With PBEsol, we obtain for Cd4MgS4Se (R3m) (+2.4% biaxial strain in the (11-20) plane) a calculated lowest direct bandgap of 0.598 eV.
With LDA, we obtain for SnBr2 (C2/m) (-0.75% uniaxial strain along [100]) (remark: without LO-TO splitting) a top zone-centre optical mode of 160 1/cm.